crystal	space group	system	theory	result	experimental value
Rb3TeF	Pm-3m	+1% biaxial strain in the (001) plane	HSE06	calculated density 3.849 g/cc; average nearest-neighbor distance 3.014 Å; smallest first-neighbour distance of tellurium 3.937 Å; first-shell Te bond distance (max.) 3.966 Å; strain component in the direction normal to (001) -0.483 %	-
SiTe₂	#122	-	r²SCAN	calculated density 4.534 g/cc; average nearest-neighbor distance 2.529 Å; lattice parameter a 6.474 Å; lattice constant c 9.903 Å; average distance from Te to its 2 nearest neighbors 2.529 Å	SiTe2 (CdI2 type, P-3m1): density = 4.39 g/cm³ (pycnometry)